- Zn2NiTi (F-43m): r2SCAN transport spin polarisation P_t (negative for minority spin) 0.00 %, minimum plasma frequency over all directions 2.89 eV, ω_p (maximum over directions) 2.89 eV, product of bulk resistivity and electron mean free path 19.7 10⁻¹⁶ Ω m², ρλ along the best axis 19.7 10⁻¹⁶ Ω m², ρλ along the worst axis 19.7 10⁻¹⁶ Ω m²
- Sc4Se3S2 (R-3m): r²SCAN+rVV10 transport spin polarisation P_t (negative for minority spin) 0.00 %, √⟨v_F²⟩ 3.35 10⁵ m/s, minimum plasma frequency over all directions 1.03 eV, product of bulk resistivity and electron mean free path 35.8 10⁻¹⁶ Ω m², ρλ along the best axis 26.5 10⁻¹⁶ Ω m², ρλ along the worst axis 117.5 10⁻¹⁶ Ω m²